Calculated properties

PBEsol + Landauer transport predicts that the Σ3 (552)/(112)[1-10] asymmetric tilt grain boundary in fcc Ir (remark: the same calculation in r2SCAN missed its lab check) has a resistance-area product of 0.235 fΩ m², an average electron reflection coefficient, incident from the (552) grain of 31.7 %, an average electron reflection coefficient, incident from the (112) grain of 32.3 % and a Landauer conductance per unit area of 1.363 ×10¹⁵ S/m². HSE06 on r2SCAN geometries gives a Ga atom (bonded to 4 O at 1.80 to 1.86 Å) in amorphous InGaZnO4 of low density (5.53 g/cm³) (defect-free, quenched sample 1) (remark: such values missed their lab check; a learned potential made the glass) a quadrupole interaction constant C_Q of the ⁷¹Ga nucleus of -17.6 MHz. PBEsol ΔSCF on r2SCAN+rVV10 geometries gives a surface Ru atom (bonded to 6 Al and 4 Ru, and to Cl of the adsorbate; level with the adsorbate-free surface's top heavy atom; one of 2 alike) beside reacted ClF3 (split into Cl (on Al and Ru), F (on Al and Ru) and 2 × F (on Al)) on clean (110)-oriented RuAl surface (surface coverage 1.00 nm⁻²) (remark: its lab check passed, but had no case like this; its calibration, in a metal, may not carry over; other products may be lower) a Ru 3d5/2 core-electron binding energy (CEBE) from EF on a scale anchored to one measured line of 278.57 eV. CCSD(T)//PBE0-D3(BJ) gives the gas-phase reaction TeH(OtBu) → TeH + OtBu (remark: not checked against measurements; spin-orbit coupling is treated only roughly) a bond dissociation energy at 298 K (as an enthalpy) of 211.9 kJ/mol.